Within PBE0-D3(BJ)//ωB97X-D3(BJ), the gas-phase dissociative electron attachment e⁻ + Ir(allyl)(CO)2 → Ir(CO)2⁻ + allyl (remark: not checked against measurements) is found to have a minimum energy thermochemically required for the reaction at 0 K of 1.42 eV.
the polar dissociation of an isolated MoF4(NH2) molecule to MoF3(NH2)⁺ and F⁻ by electron impact was studied in CCSD(T)//ωB97X-D3(BJ) (remark: not checked against measurements; some of this molecule's thresholds have a large triples correction), where its minimum energy thermochemically required for the reaction at 0 K equals 9.44 eV.
Within r2SCAN-D4//ωB97X-D3(BJ), the gas-phase dissociative ionization e⁻ + Mo(NtBu)2F2 → Mo(NtBu)2F + F⁺ + 2 e⁻ (remark: not checked against measurements) is found to have a minimum energy thermochemically required for the reaction at 0 K of 23.12 eV.
Within ωB97M-V//ωB97X-D3(BJ), the polar dissociation of an isolated VCl3(SH) molecule to VCl2(SH)⁺ and Cl⁻ by electron impact (remark: not checked against measurements; the double hybrid and the other functionals disagree) is found to have a minimum energy thermochemically required for the reaction at 0 K of 8.52 eV.
Within r2SCAN-D4//ωB97X-D3(BJ), ion-pair production in the gas phase (e + Co(PF3)3 → Co(PF3)2⁺ + PF3⁻ + e) (remark: not checked against measurements) is found to have a minimum energy thermochemically required for the reaction at 0 K of 8.87 eV.
Within r2SCAN-D4//ωB97X-D3(BJ), the gas-phase dissociative ionization e⁻ + LuMe3 → LuMe2⁺ + CH3 + 2 e⁻ (remark: not checked against measurements) is found to have a minimum energy thermochemically required for the reaction at 0 K of 8.59 eV.
the gas-phase dissociative electron attachment e⁻ + GaMe(OAc) → GaMe + OAc⁻ was studied in PBE0-D3(BJ)//ωB97X-D3(BJ) (remark: not checked against measurements), where its minimum energy thermochemically required for the reaction at 0 K equals -0.01 eV.
the gas-phase dissociative electron attachment e⁻ + Ir(NMe2)2 → Ir(NMe2)⁻ + NMe2 was studied in B2GP-PLYP-D3(BJ)//ωB97X-D3(BJ) (remark: not checked against measurements; spin-contaminated), where its minimum energy thermochemically required for the reaction at 0 K equals 2.78 eV.
Within ωB97M-V//ωB97X-D3(BJ), the gas-phase dissociative ionization e⁻ + Co(C2Me2)(CO)(NO) → Co(C2Me2)(CO)⁺ + NO + 2 e⁻ (C2Me2: 2-butyne) (remark: not checked against measurements; spin-contaminated) is found to have a minimum energy thermochemically required for the reaction at 0 K of 7.76 eV.
the gas-phase dissociative ionization e⁻ + Zr(SMe)4 → Zr(SMe)3⁺ (rearranged) + SMe + 2 e⁻ was studied in ωB97M-V//ωB97X-D3(BJ) (remark: not checked against measurements), where its minimum energy thermochemically required for the reaction at 0 K equals 9.94 eV.
the gas-phase dissociative electron attachment e⁻ + SnMe2Et → SnMe2 + C2H5⁻ was studied in B2GP-PLYP-D3(BJ)//ωB97X-D3(BJ) (remark: not checked against measurements), where its minimum energy thermochemically required for the reaction at 0 K equals 1.76 eV.
Within ωB97M-V//ωB97X-D3(BJ), the gas-phase dissociative electron attachment e⁻ + Ir(CO)(PMe3) → Ir(CO)⁻ + PMe3 (remark: not checked against measurements; includes a large, rough spin-orbit shift) is found to have a minimum energy thermochemically required for the reaction at 0 K of 1.41 eV.